DFT results

According to r2SCAN, calcium at the aluminum position complexed with zirconium at the aluminum position in corundum (alumina) (in the q = 0 charge state) (remark: such values missed their lab check, which had only other elements) has an Al 2p ΔBE (initial state, defective minus perfect crystal, 2-atom average at 2.9 Å from the defect center) of -0.10 eV and an Al 2p ΔBE (initial state, defective minus perfect crystal, 3-atom average at 3.0 Å from the defect center) of 0.07 eV.

According to r2SCAN, C on N's site next to Zn on Al's site in wurtzite AlN in P63mc (charge 0) (remark: such values missed their lab check, which had only other elements; the ground state's spin is unsure) has an Al 2p ΔBE (initial state, defective minus perfect crystal, 3-atom average at 2.4 Å from the defect center) of -0.27 eV, an initial-state Al 2p BE shift vs. pristine bulk (one atom, 3.3 Å from defect center) of -0.16 eV, an Al 2p ΔBE (initial state, defective minus perfect crystal, 3-atom average at 3.9 Å from the defect center) of 0.04 eV and an initial-state Al 2p BE shift vs. pristine bulk (one atom, 4.0 Å from defect center) of 0.15 eV.